Sc₃InAl₂N₆ (No. 12), neutral Sc vacancy (site 2 of 2), supercell size: 36 atoms
functional: HSE06
theoretical widest gap near the Fermi level: 1.530 eV
theoretical gap between filled and empty levels: 0.000 eV
net spin moment of the cell: 3 μB
largest spin moment on one atom: 0.544 μB

ordered In₀.₇₅Ga₀.₂₅As(112̄0) surface (No. 156), d_slab = 8.4 Å
functional: r2SCAN+D4
electron affinity: 3.85 eV

ordered Cd₀.₈Zn₀.₂S₀.₈Se₀.₂ (No. 8), neutral S vacancy (site 3 of 4), 30-atom supercell, referenced to the pure elements
functional: r²SCAN
defect formation energy: 3.27 eV

B2 W₀.₅Mo₀.₅ (No. 221), neutral Mo vacancy, molybdenum-rich, 32 atoms/cell
functional: r²SCAN
remark: doubtful
defect formation energy: 3.65 eV